Calculated properties

[PBEsol] AlInO3 in R-3 (remark: without LO-TO splitting): top zone-centre optical mode = 667 cm-1
[PBEsol] MoGeC2 in P3m1, uniaxially strained by +3% along [0001]: volume = 12.4 A^3/atom
[LDA] AlNi2 in P-3m1, under biaxial strain of +1% in the (11-20) plane: DOS near EF (about ±0.2 eV) = 0.518 states/eV per atom, total energy per atom referenced to zero strain = 2.477 meV per atom, direction-averaged in-plane stress σip (positive for tension) = 3.626 GPa
[LDA (VWN)] AlW4Zr2Ta in P4/mmm: DOS near EF (about ±0.2 eV) = 1.040 states/eV per atom